Formula; System; Functional; Remark; Surface energy (mean of both faces) [J/m2]; Energy relative to the bulk monoclinic (P21/c) phase [meV per cation]; Magnitude of the difference between its faces' vacuum levels [eV]
a free-standing (111) film of 5 cation layers cut from monoclinic (P21/c) ZrO2; in-plane lattice relaxed, with areas as cut, bare; LDA on r2SCAN+rVV10 geometries; not checked against measurements; 1.41; 434.7; 0.00